Formula	Space group	Case	Functional	Result	experiment
YRhGa3Ge	Cmcm	(100) surface	r2SCAN	surface energy 1.11 J/m²	-
hexagonal Sc2RuZn3	#194	-	r2SCAN	net magnetic moment 0.00 μB per atom	-
cubic La2O3(111) slab	#206	-	r2SCAN	ionization potential 4.91 eV	-
orthorhombic Zn2SnSiN4	#31	-	HSE06	formation energy -0.41 eV per atom	-
orthorhombic Sr4FeIrO8	#65	-	r2SCAN	bulk modulus 129 GPa	-
orthorhombic Hf3CN2	#71	-	r2SCAN	bulk modulus 269 GPa	-
tetragonal Sr4ZrTi3O12	#107	-	r2SCAN	density 5.14 g/cm³; energy above competing phases 23 meV/atom; cohesive energy 6.52 eV/atom	-
cubic YTh3	#221	-	r²SCAN+rVV10	shear modulus 35 GPa; Young's modulus 85 GPa	-
AgZn2InS4	I-4	-	MPB, on r²SCAN with the gap of HSE06	least pitch of two waveguides at 1550 nm 1755 nm	-
cubic CoPbGe	#216	-	r2SCAN	bulk modulus 69 GPa	-
NaInSe2	R-3m	(10-14) surface	r²SCAN+rVV10	ionization potential 5.43 eV	-
tetragonal RbAg2AsO4	#121	-	G₀W₀@r²SCAN, with spin-orbit coupling where it matters, at 300 K	density-of-states mass of the electrons by G0W0 0.29 mₑ	-
chalcopyrite CuGaTe2	I-42d	temperature: 300	PBEsol	lattice thermal conductivity along c at 300 K by the Boltzmann equation in PBEsol 12.89 W/(m K)	thermal conductivity 0.064 W/(cm K) (chalcopyrite)
paraelectric Sn2P2S6	-	-	strained cells' stresses (r²SCAN+rVV10)	longitudinal modulus, as AMSET was given it 46 GPa	-
monoclinic BiMoO4	#14	-	r2SCAN	formation energy -1.79 eV per atom	-
orthorhombic Co6Al5Si	#65	-	r²SCAN+DMFT at 600 K with a fixed double counting	resistivity's change with a tenth of the assumed scattering rate 78 %	-